Simulation summary

TASK gives a missing oxygen atom with 2 added hydrogen atoms near the monolayer-WS$_2$/amorphous-HfO$_2$ interface (1.1 Å into the amorphous HfO2 from interface 1) (remark: one site in one model; one charge is only metastable; the passivant doesn't stay bonded at the defect; the defect moves or rebonds away from this site; the same calculation in HSE06 missed its lab check) an energy separation from the monolayer WS$_2$ VBM up to the (+4/+3) transition level of 3.54 eV.